With DFT (LDA), we obtain for t-phase Hf0.5Zr0.5O2 (space group P42/nmc) with 6.25 cation% Ge (epitaxially strained to the (001) plane of the polar phase at +1% biaxial strain, in its own lowest-energy orientation, single Hf15Zr15Ge2O64 SQS) (remark: not checked against measurements; the tetragonal cell is distorted, and is tetragonal only on average) a minimum pseudocubic lattice parameter of 4.991 Å, a second-longest pseudocubic lattice parameter of 5.027 Å and a longest pseudocubic lattice parameter of 5.266 Å. Calculations on the reaction Hf(NO3)4 → Hf(NO3)4* (between the inhibitors) at a full inhibitor layer of acetylacetone (enol) (bound by Hacac → C5H7O2* + ½ H2; 2.5 per nm²) on bare (0001) face of ruthenium (cell footprint 1.57 nm²) with r²SCAN+rVV10 (remark: not checked against measurements; the inhibitors move aside, over an unknown barrier; the top may be a constrained point on the way into the layer) yield an apparent activation energy relative to the separated reactants of -0.37 eV. With DFT-r2SCAN, we obtain for a regular In-O bond near the interface of amorphous Al2O3 on amorphous InGaZnO4 (2.0 Å into the amorphous InGaZnO4 from interface 1, total charge 0, reaction: In-O + NH3 → In-NH2 + H-O) (remark: one path at one site in one model; the bonds that change differ from those named; an end point may not be fully relaxed; more than one step, with one saddle converged; not checked against measurements) an apparent reaction barrier measured from the isolated neutral site and gaseous NH3 of 1.02 eV. Calculations on the etch step (*Ge)(*Si)SiF2 + F2(g) → (*Ge)SiF3 + *SiF (F2 breaking the Si-Si back bond; once the site has reacted with 1 F2; Ge in place of one of the site's Si neighbours) on Si(100)-(2×1):F with one F per dimer atom (computational cell spanning 1.18 nm² in the surface plane) with r²SCAN+rVV10 (remark: not checked against measurements) yield an energy of reaction (infinitely separated reactants to product) of -7.51 eV and a net energy change from non-interacting reactants to product at the preferred site among those tested of -7.86 eV. With r²SCAN+rVV10, we obtain for Pca2₁ HfO2 with Si on 3.12% and Ti on 3.12% of the cation sites (unstressed, disorder represented by a single Hf30SiTiO64 quasirandom cell) a mean static dielectric constant at fixed strain of 23.7, a κ along the long axis a (static, fixed strain) of 19.7, a static dielectric constant along b at fixed strain of 26.3 and a clamped static relative permittivity along the polar axis c of 25.2. Calculations on P on Si's site next to a vacancy of Si in 4H-SiC (P63mc) (4H polytype, charge 0, spin 3/2, on the hexagonal site of Si and the quasi-cubic site of Si, about Cs symmetry) with DD-PBE0 on HSE06 geometries (remark: such values missed their lab check; not corrected for spin contamination; values under 150 MHz may be the supercell's) yield a D_SS of 476 MHz and a magnitude of the zero-field splitting parameter E (spin-spin contribution only) of 9 MHz. Calculations on the gas-phase dissociative electron attachment e⁻ + TaO(OMe)3 → TaO(OMe)2⁻ + OCH3 with r²SCAN-D4//ωB97X-D3(BJ) (remark: not checked against measurements) yield a thermochemical onset at 0 K of 3.96 eV. With r²SCAN+rVV10, we obtain for Sr adatom on free-standing graphene with a divacancy having 4 edge C atoms substituted by N (at its adsorption site) a Bader charge on the Sr atom of 1.57 e, a m_Hirshfeld(Sr) of 0.00 μ_B, a total spin moment of the cell of 0 μ_B and a shortest Sr–N interatomic distance of 2.39 Å.